Computed values

We ran r²SCAN on a Mn_Pt center in tetragonal PtAuCuIn (I-4m2) (1 in 8) and found that its lattice parameter a is 4.022 angstrom, its c-axis lattice parameter is 7.964 angstrom, its average bond length at the dopant site (12 nearest neighbors) is 2.828 angstrom and its relative change in mean atomic volume is 0.357 %.
When rhombohedral Nb7Mn6 (R-3m) is calculated with r²SCAN, the lattice parameter a is 5.094 angstrom, the c-axis lattice parameter is 26.75 angstrom, the density ρ is 8.120 g/cm³, the ⟨dNN⟩ is 2.577 angstrom and the shortest interatomic distance is 2.470 angstrom.
When trigonal Mg3Y3IrCuZn (P3) is calculated with r²SCAN, the lattice parameter a is 7.576 angstrom and the c-axis lattice parameter is 3.914 angstrom.
We ran r²SCAN on Rh substituting for Ir in Ir4Cu3O12 (Im-3) (1 in 8) and found that its lattice parameter a is 7.355 angstrom and its average bond length at the dopant site (6 nearest neighbors) is 2.003 angstrom.
We ran HSE06 on Ba3CaSe4 (Cmmm) and found that its lattice parameter a is 9.157 angstrom, its b-axis lattice constant is 12.94 angstrom, its c-axis lattice parameter is 4.578 angstrom, its density ρ is 4.702 g/cm³, its ⟨dNN⟩ is 3.183 angstrom and its mean Se–neighbor distance (6 nearest neighbors) is 3.238 angstrom.
When Ga substituting for Mg (next to 3 S and 1 Te) in MgZn3S2Te2 (P3m1) (1 in 6) is calculated with r²SCAN, the lattice parameter a is 4.125 angstrom, the c-axis lattice parameter is 27.07 angstrom, the average bond length at the dopant site (4 nearest neighbors) is 2.592 angstrom and the relative change in mean atomic volume is 0.284 %.
When tetragonal Mg4NbPd5 (P4/mmm) is calculated with r²SCAN, the lattice parameter a is 2.982 angstrom, the c-axis lattice parameter is 17.69 angstrom, the density ρ is 7.626 g/cm³, the ⟨dNN⟩ is 2.743 angstrom and the shortest interatomic distance is 2.729 angstrom.
We ran r²SCAN on Mg3CdZn2S6 (Cm) and found that its lattice parameter a is 13.12 angstrom, its b-axis lattice constant is 3.953 angstrom and its c-axis lattice parameter is 11.25 angstrom.
When Pb substituting for Al (site 4 of 5) in La2AgAl7 (P4mm) (1 in 28) is calculated with r²SCAN, the lattice parameter a is 4.400 angstrom, the c-axis lattice parameter is 11.08 angstrom, the average bond length at the dopant site (4 nearest neighbors) is 2.793 angstrom and the relative change in mean atomic volume is 1.555 %.
We ran r²SCAN on an Au_Cu center in orthorhombic SrCu2O3 (Cmmm) (1 in 12) and found that its lattice parameter a is 3.976 angstrom, its b-axis lattice constant is 11.54 angstrom, its c-axis lattice parameter is 3.502 angstrom, its average bond length at the dopant site (4 nearest neighbors) is 2.034 angstrom and its relative change in mean atomic volume is 1.518 %.
We ran r²SCAN on Pb substituting for Sn in Sr3Ru4Sn4 (I-43m) (25% Pb) and found that its lattice parameter a is 8.153 angstrom, its average bond length at the dopant site (4 nearest neighbors) is 2.752 angstrom and its relative change in mean atomic volume is 1.277 %.
We ran PBEsol on triclinic AgGa2S3I (P1) and found that its lattice parameter a is 3.730 angstrom, its b-axis lattice constant is 6.645 angstrom and its c-axis lattice parameter is 7.108 angstrom.